Computed values

When C16H14CaO8 (C2/c) is calculated with r2SCAN+rVV10, the E(VB) − E(VB−1) is 0.00 eV.
We ran DFT-r2SCAN on NaAlB₁₄ (Imma, No. 74) and found that its E(VB) − E(VB−1) is 0.08 eV.
When C13H20N2O5 (C2/c) is calculated with r2SCAN+rVV10, the E(VB) − E(VB−1) is 0.00 eV.
We ran r2SCAN+rVV10 on TlLuS2 (P63/mmc) and found that its E(VB) − E(VB−1) is 0.86 eV.
We ran r2SCAN+rVV10 on ordered In₀.₅Ga₀.₅Cl₂ (Pnma, No. 62) and found that its E(VB) − E(VB−1) is 0.00 eV.
When RbK₂InI₄ (P2/m, No. 10) is calculated with r2SCAN+rVV10, the E(VB) − E(VB−1) is 0.98 eV.
When zinc tantalate (P321, No. 150) is calculated with DFT-r2SCAN, the E(VB) − E(VB−1) is 0.01 eV.
When Tl₂Ca₂USe₆ (C2/m, No. 12) is calculated with r2SCAN+rVV10, the E(VB) − E(VB−1) is 0.11 eV.
We ran r2SCAN+rVV10 on CsTaS₃ (Pnma, No. 62) and found that its E(VB) − E(VB−1) is 0.00 eV.
When K₂GaI₃ (Immm, No. 71) is calculated with r2SCAN+rVV10, the E(VB) − E(VB−1) is 1.03 eV.
When LiAcOI2 (P4/nmm) is calculated with r2SCAN+rVV10, the E(VB) − E(VB−1) is 0.00 eV.
We ran r2SCAN+rVV10 on C₁₈H₁₂N₄ (P-1, No. 2) and found that its E(VB) − E(VB−1) is 0.93 eV.
When TmMo₂O₇F (P2/c, No. 13) is calculated with DFT-r2SCAN, the E(VB) − E(VB−1) is 0.00 eV.
We ran DFT-r2SCAN on Ba₄GaSbO₈ (Cmmm, No. 65) and found that its E(VB) − E(VB−1) is 0.00 eV.
We ran r2SCAN+rVV10 on Na₃Sr₃SbP₂ (P-62m, No. 189) and found that its E(VB) − E(VB−1) is 0.22 eV.
When RbNaCeS₃ (P2₁/m, No. 11) is calculated with r2SCAN+rVV10, the E(VB) − E(VB−1) is 0.00 eV.
We ran r2SCAN+rVV10 on Rb₂PmSmTe₄ (P2/m, No. 10) and found that its E(VB) − E(VB−1) is 0.00 eV.
When Nb₂Ni₃S₈ (Pbam, No. 55) is calculated with DFT-r2SCAN, the E(VB) − E(VB−1) is 0.00 eV.
When NASICON-type PbTi₄(PO₄)₆ is calculated with DFT-r2SCAN, the E(VB) − E(VB−1) is 0.00 eV.
We ran DFT-r2SCAN on LiZnGaF₆ (P4₂nm, No. 102) and found that its E(VB) − E(VB−1) is 0.00 eV.
When Ce2Te7O17Br2 (P2/c) is calculated with DFT-r2SCAN, the E(VB) − E(VB−1) is 0.00 eV.
When C₂₈H₁₈N₄O₄S₄ (P-1, No. 2) is calculated with r2SCAN+rVV10, the E(VB) − E(VB−1) is 1.00 eV.
When Tl₂Ca₃O₆ (Pbam, No. 55) is calculated with DFT-r2SCAN, the E(VB) − E(VB−1) is 0.12 eV.
When Na3CaIn3Cl8 (R-3m) is calculated with r2SCAN+rVV10, the E(VB) − E(VB−1) is 0.00 eV.